Simulation summary

According to hybrid DFT (HSE06), the (11-20) surface of RuIrNi2Al4 (R-3m) (10.4 Å film) (remark: doubtful) has an electronic DOS in a window of about ±0.2 eV centered on the Fermi energy of 0.346 states/eV per atom. At the DFT (r2SCAN) level, Rh substituting for Al (4-fold site) in rhombohedral Al₄C₃ (1 of 28 replaced) (remark: doubtful: the result may have an error that comes from the set-up or the analysis) shows an average distance from the dopant site to its 4 nearest neighbors of 2.133 Å.